1. Cd4SiS6 (Cc): DFT-r2SCAN heat of formation -0.8 eV per atom
2. Sc4Ge3 (I-43d): DFT-r2SCAN heat of formation -0.9 eV per atom
3. GaZr7Mo8O32 (C2): r2SCAN+U bulk elastic modulus 245 GPa
4. GaNa5Ge2 (P2_1/m): DFT-r2SCAN volume 26 Å^3/atom
5. FeMn4Ge (Cmmm): DFT-r2SCAN rigidity modulus 59 GPa, Young's modulus 148 GPa
6. Cu6CaGe2 (P4/mmm), (001) surface: the study of adsorption in HSE06 (starting from r2SCAN's structures) COOH adsorption energy (HSE06) -1.40 eV, E_ads(COOH) − E_ads(HCOO) (HSE06) 1.844 eV, HCOO adsorption energy (HSE06) -3.25 eV
7. Sn2HgPr (P4/mmm): r2SCAN+rVV10 heat of formation -0.6 eV per atom
8. ordered Sn0.5Ge0.5Te (Pm), Na on the Sn site (Na_Sn): the study of a defect (r2SCAN+rVV10, against HSE06's band edges) defect formation energy E_f (EF at midgap, most favorable chemical potentials) -0.48 eV, defect formation energy at mid-gap on the lowest-energy site under the most favorable growth conditions -0.48 eV
9. B2 ZrCo (Pm-3m), (110) surface: RPBE ΔE_H (RPBE) -0.72 eV, adsorption energy of OH calculated with the RPBE functional -1.70 eV, RPBE adsorption energy of H relative to that of OH 0.99 eV
10. NiHf3C (Cmcm): DFT-r2SCAN volume 16 Å^3/atom
11. AgPd2Ca2 (Immm), (112) surface: DFT-r2SCAN E_surf 0.9 J/m2
12. ScMg2Pt (Cmcm), (130) surface: DFT-r2SCAN (remark: perhaps lowered by a distortion) E_surf 1.1 J/m2
13. CaHfIr2 (Fm-3m), (331) surface: DFT-r2SCAN E_surf 1.7 J/m2
14. Ba2PbAs2O8 (R-3m): DFT-r2SCAN heat of formation -2.2 eV per atom
15. CaZn2Ga (Pnma): DFT-r2SCAN calculated density 5.32 g/cm3, energy relative to competing phases 26 meV atom⁻¹, cohesive energy per atom 2.35 eV per atom, density of states at the Fermi energy 0.30 per eV per atom
16. ordered TiGe0.5Si1.5 (Pmmn): DFT-r2SCAN mean energy for a set of vacant lattice sites 0.63 eV
17. ScMoO4 (C2/m): DFT-HSE06 calculated Eg 1.8 eV
18. ordered ScMg1.5Hg1.5 (P6_3/mcm): DFT-r2SCAN bulk elastic modulus 57 GPa
19. ordered GeTe0.25S0.75 (P-1): r2SCAN+D4 calculated density 4.54 g/cm3, energy relative to competing phases 56 meV atom⁻¹
20. NbSiO4 (I4_1/a): DFT-r2SCAN calculated density 5.42 g/cm3, energy relative to competing phases 118 meV atom⁻¹, cohesive energy per atom 6.53 eV per atom
21. alpha-VAgO3: DFT-r2SCAN heat of formation -1.8 eV per atom
22. CuMnAs (Pnma): DFT-r2SCAN magnetization M 0.0 μB per atom
23. Ba4Cu2Si21 (Ama2): DFT-r2SCAN bulk elastic modulus 82 GPa
24. Er3Sb2Se (Immm): DFT-r2SCAN volume 27 Å^3/atom
25. ZrGeTe3 (Pnma), (102) surface: DFT-r2SCAN E_surf 0.1 J/m2
26. GaCd7Cu16O32 (I-4): r2SCAN+U calculated density 6.76 g/cm3, energy relative to competing phases 33 meV atom⁻¹, density of states at the Fermi energy 0.11 per eV per atom
27. GdSb2 (Cmce): r2SCAN+rVV10 volume 28 Å^3/atom
28. Sb3Te2 (R-3m): DFT-r2SCAN magnetization M 0.0 μB per atom
29. Al2Cu3Ca (P6/mmm), (21-30) surface: DFT-r2SCAN vacuum work function 3.4 eV
30. ordered MoTe1.5Se0.5 (P6_3/mmc), (0001) surface, slab: large: the study of adsorption in HSE06+D4 (starting from r2SCAN+rVV10's structures) CO adsorption energy (HSE06+D4) -0.13 eV
31. Au2SrO4 (I4_1/a): the study of doping limits (r2SCAN, against HSE06's band edges) CBM energy minus n-type Fermi-level pinning energy -0.16 eV, EF − EV at the p-type doping limit -0.88 eV
32. Au3Nd3Sb4 (I-43d): HSE06+D3 (remark: 4f moments left out) magnetization M 0.0 μB per atom